According to DFT-LDA, eta-Fe5Si3 (-1.2% (0001) biaxial strain) has a density of electronic states g(E) within roughly 0.4 eV on either side of the Fermi level of 0.850 states/eV per atom, a spin polarization near the Fermi level of -43.05 % and a max. atomic spin moment m_s of 1.805 Bohr magnetons. Experimentally, unstrained Fe5Si3 (Mn5Si3 type, P63/mcm) has an ordered moment of 1.05 μB (for Fe, one of two inequivalent Fe sites).
At the PBEsol+SOC level, rhombohedral ordered Sn0.5Ge0.2Si0.3 (R3m, rhombohedral) (uniaxially strained by +1.5% along [0001]) shows a density of electronic states g(E) within roughly 0.2 eV on either side of the Fermi level of 0.118 states/eV per atom.
According to PBE+D3(BJ), trigonal VHfTaTe6 (P3m1, trigonal) has a magnetization M of 0.1 Bohr magnetons per atom.
According to r2SCAN meta-GGA, cubic ScRuGa2 (Fm-3m, cubic) has a volume of 15 A^3/atom.
According to DFT (PBE), monoclinic Ta3Hf2CrSb2 (Pm, monoclinic) has a theoretical density of 13.15 g/cc, an average distance from each atom to its closest neighbor of 2.714 Å, an a-axis length of 5.240 Å, a b of 5.356 Å, a unit-cell edge length c of 5.378 Å and a ∠(a, c) of the conventional cell of 90.03 °.
At the DFT (PBE) level, orthorhombic BaSrSnTiO6 (Pmm2, orthorhombic) shows an effective mass of electrons of 0.56 mₑ.
At the PET-OMAD-S+D3(BJ) (machine-learned potential) level, Bi2TeSe (P3m1) shows a B_0 of 48 GPa.
According to rVV10, SnGeO2 (P4mm) has a volume of 17 A^3/atom.
According to revPBE, orthorhombic Cd2HgSe3 (Imm2, orthorhombic) (remark: doubtful: the gap is so narrow that the bands may be crossed or inverted) has a computed E_g^dir of 0.077 eV.
According to revPBE, tetragonal NiCuAl2 (P4/mmm, tetragonal) (+1% (001) biaxial strain) has a density of electronic states g(E) within roughly 0.2 eV on either side of the Fermi level of 0.252 states/eV per atom.
At the SevenNet-l3i5 (machine-learned potential) level, orthorhombic HfTa3O8 (Pmmm, orthorhombic) shows a volume of 12 A^3/atom.
According to DFT (PBE), Y2InGaO6 (P-6m2) has a hole effective mass (harmonic mean over directions) of 1.221 mₑ.
At the MACE-MPA-0 (machine-learned potential) level, orthorhombic SrSnS3 (Pnma, orthorhombic) (uniaxially strained by +4.5% along [100]) shows a volume of 24 A^3/atom.
At the PET-OMat-S (machine-learned potential) level, tetragonal MnFePtNi (P4mm, tetragonal) shows a single-crystal elastic constant C44 of 97.20 GPa, a Poisson's ratio (Hill) of 0.315, a longitudinal acoustic velocity (polycrystalline average) of 4.910 km s⁻¹, a v_t (polycrystal) of 2.552 km s⁻¹ and an elastic Debye temperature θ_D of 360.3 K.
At the GFN1-xTB (tight binding) level, monoclinic Ge5Si9 (C2, monoclinic) (-0.8% (001) biaxial strain) shows a ΔE vs. the undeformed cell of 1.304 meV per atom and an average in-plane normal stress (+ tensile, − compressive) of -1.147 GPa.
At the DFT (PBE) level, orthorhombic ScNi2Al10 (Cmcm, orthorhombic) shows a magnetization M of 0.0 Bohr magnetons per atom.